DFT results

According to HSE06+D3, Ca<sub>4</sub>Cl<sub>3</sub>FAt<sub>4</sub> (space group I-42m) (remark: without LO-TO splitting) has a top zone-centre optical mode of 286 cm⁻¹.
At the GGA-PBEsol level, ordered Ba<sub>0.5</sub>Sr<sub>0.5</sub>Au<sub>2</sub>AgZn<sub>2</sub> (space group C2/m) (at 6 GPa) shows a volume of 19 Å³ per atom.
At the PET-OMat-S (machine-learned potential) level, SnGe4 (space group Imma) (-1.2% biaxial strain in the (100) plane) (remark: without LO-TO splitting) shows a top zone-centre optical mode of 265 cm⁻¹.
According to HISS+SOC, GaPtNb<sub>6</sub> (space group Pm-3) has a volume of 17 Å³ per atom.
Measurements on unstrained InTi2C (P63/mmc) find a band gap of 0 eV (a metal, no gap). According to GGA-PBEsol, InTi<sub>2</sub>C MAX phase (biaxial ε<sub>∥</sub> = +3.6%, (10-10) plane) has a calculated energy band gap of 0.0 eV.
At the r²SCAN level, ordered In<sub>0.4</sub>Al<sub>0.6</sub>P<sub>0.8</sub>As<sub>0.2</sub> (space group Imm2) shows an enthalpy of formation of -0.6 eV/atom.
According to DFT-LDA, CdHfO3 (space group Cmcm) (remark: doubtful: it includes the strain energy of another functional's geometry) has an enthalpy of formation of -2.7 eV/atom.
At the r²SCAN level, Rb2KTeH (space group P4/mmm) (+3% uniaxial strain along [100], other dimensions held) shows a mean nearest-neighbour distance of 2.999 Å, a smallest first-neighbour distance of hydrogen of 2.726 Å and a largest H–ligand distance in the first coordination shell of 2.866 Å.